First-principles data

DFT (r2SCAN) gives In7NAs6 (space group R3m) a V/N of 26.6 Å³ per atom. mBEEF gives Sc₃Au₂Rh (space group P4/mmm) a V/N of 18.4 Å³ per atom. SevenNet-0 (machine-learned potential) gives Nb₂CoNi₃Si₄ (space group C222) a V/N of 13.1 Å³ per atom. DFT (LDA) gives SnPbCd₂SeTe₃ (space group Pm) a V/N of 32.2 Å³ per atom.